First-principles data

With r2SCAN, we obtain for a Ga atom (bonded to 5 O; to 4 O without the defect; 3.86 Å from the defect) at interstitial H (charge +1; as a hydroxyl; nearest metals Ga at 2.3 Å, Zn at 2.5 Å, Ga at 2.5 Å, Ga at 2.5 Å and Zn at 2.8 Å) in amorphous In-Ga-Zn oxide (In:Ga:Zn = 1:4:1) (remark: not checked against measurements; a learned potential made the glass; without the cell's charged background, about 0.2 eV higher per unit of positive charge; with the core hole its sign may differ) a Ga 1s binding energy shift in the initial-state approximation, relative to the Ga mean in the pristine film of 0.01 eV and an initial-state gallium 1s core-electron binding energy minus that of the same atom without the defect of 0.08 eV.
Calculations on the reaction Al(iPr-amd)I* → Al(iPr-amd)* + I* on Al/Co-terminated CoAl(110) (iPr-amd: N,N'-diisopropylacetamidinate) with harmonic transition-state theory on optB88-vdW//rev-vdW-DF2 (remark: the same calculation in rev-vdW-DF2 missed its lab check on barriers; a bond is so stretched that an adsorbate may be little more than its pieces) yield a 200 °C forward rate constant, log10(k/s⁻¹) of 8.9, a 300 °C forward rate constant, log10(k/s⁻¹) of 9.5 and a 400 °C forward rate constant, log10(k/s⁻¹) of 10.0.
With RPBE//r2SCAN+rVV10, we obtain for initially bare bixbyite Y2O3(111), after adsorbing 0.5 HCl per nm² (1.94 nm² cell) an E_vac(modified) − E_vac(unmodified), each relative to the potential deep in the slab of 0.06 eV.
With r2SCAN+rVV10, we obtain for the 180° domain wall on (010) in polar orthorhombic (Pca21) HfO2 (with the tetragonal pattern reversed and the polar layers shifted by half a cell, strained across the polar axis by 0% along a and +3% along b) (remark: not checked against measurements) a calculated energy band gap (of a single domain, on the supercell's k-mesh) of 4.90 eV, a calculated energy band gap (with the walls, on the supercell's k-mesh) of 4.30 eV, a valence band edge relative to the single-domain value of 0.42 eV and a conduction band offset relative to a single domain of -0.18 eV.
With CCSD(T)//ωB97X-D3(BJ), we obtain for gaseous SiI(OMe)2 (name: iododimethoxosilicon) (remark: not checked against measurements) a vertical IP of 7.75 eV, an AIE of 6.48 eV, a vertical electron affinity (VEA) of 1.26 eV, an EA_adiab of 2.40 eV and a VDE of the anion of 3.14 eV.
Calculations on Os(acac)3(s) (hypothetical molecular crystal isostructural with the Ru analogue, space group P21/c, 4 f.u. per primitive cell, ordered approximation to a disordered crystal) with r2SCAN-D4//rev-vdW-DF2 (remark: the same calculation in rev-vdW-DF2 missed its lab check on differences between like compounds) yield an E_sub (no ZPE or thermal corrections) of 136.9 kJ mol⁻¹, a subl. enthalpy (298 K, ΔE_static − 2RT approximation) of 131.9 kJ mol⁻¹ and a D4 term of the sublimation energy excluding zero-point and thermal effects of 83.0 kJ mol⁻¹.
With r2SCAN, we obtain for a Ga atom (bonded to 4 O; 3.25 Å from the defect) at an O vacancy (charge 0; the missing O was bonded to 1 Ga and 2 Zn; nearest metals Zn at 1.4 Å, Ga at 1.5 Å, Zn at 2.2 Å, Ga at 3.2 Å and Ga at 3.5 Å) in Ga-Zn-O in the amorphous phase (Ga:Zn at. ratio 1:2) (remark: not checked against measurements; a learned potential made the glass; with the core hole its sign may differ) a Ga 1s binding energy shift in the initial-state approximation, relative to the Ga mean in the pristine film of 0.10 eV and an initial-state gallium 1s core-electron binding energy minus that of the same atom without the defect of 0.07 eV.
With HSE06 on r2SCAN geometries, we obtain for B-substituted SiGe (F-43m, Ge-site dopant fraction 6.25%, dopant concentration 1.5×10²¹ cm⁻³) (ordered alloy phase, periodic dopants in the neutral charge state, undoped r2SCAN lattice vectors, spin-orbit effects omitted) (remark: this method missed its lab check) a rigid-band m*_opt of the dopant-free host at matched hole concentration of 0.349 m_0 and a bare plasma energy for the same number of holes in the rigid bands of the undoped host of 2.41 eV.
With B2GP-PLYP-D3(BJ)//ωB97X-D3(BJ), we obtain for the gas-phase ion-pair formation e⁻ + InMe2(SiMe3) → InMe2⁻ + SiMe3⁺ + e⁻ (remark: not checked against measurements) a thermochemical threshold at 0 K of 7.59 eV.
With ωB97X-D3(BJ), we obtain for gaseous Co(SiCl3)(CO)3 (name: tricarbonyl(trichlorosilyl)cobalt) an E_ZPE of 0.877 eV.
With rev-vdW-DF2, we obtain for the elementary step Ti(NH₂)I₃* → TiI₃* + NH₂* on TiN(100) with mixed N/Ti termination (remark: this method missed its lab check) an ETS − EIS, with the adsorbed reactant as initial state of 1.67 eV.
With rev-vdW-DF2//r2SCAN+rVV10, we obtain for the etch step *ReCl + *Cl → ReCl2(g) (the Re is an adatom, and takes Cl from the terrace) on Re(0001) with a terrace Cl density of 3.8 per nm² (lateral cell area of 1.05 nm²) (remark: not checked against measurements) an energy of reaction to the adsorbed products, desorption energy not included of -0.01 eV and an energy of reaction forming the adsorbed product, lowest-energy structure found of -0.08 eV.